formula  space group  system  theory  remark  time of the highest potential energy [fs]  distance of the struck atom from its site (at the highest potential energy) [Å]  closest Ga-Ga approach in the cell [Å]  closest Ga-N approach in the cell [Å]  closest N-N approach in the cell [Å]
GaN (gallium nitride)  P63mc  recoil event initiated on the nitrogen sublattice, wurtzite (B4), 4-fold coordinated by Ga, 192-atom box at 0 K, initial momentum tilted about 3° from [000-1] and 3° from the bond vector toward a neighbor, with the Ga atom 1.9 Å ahead lying 0.1 Å off the recoil axis, one simulation with 74 eV transferred to the struck atom  r2SCAN molecular dynamics  the pseudopotentials are a few % off in the closest collision  4.4  1.10  1.94  0.92  1.30